Calculated properties

formula  space group  system  functional  solution energy of S [eV]  dissolution energy of sulfur at saturation [eV]  misfit volume of S [Å3]
tantalum niobium carbide TaNb3C4  No. 65  dilute S impurity  r2SCAN  0.73  2.11  10.5
Ti8CN2  No. 12  dilute S impurity  r2SCAN  -2.85  0.83  12.0
cobalt aluminum silicide Co6AlSi  No. 123  dilute S impurity  r2SCAN  0.41  1.74  0.0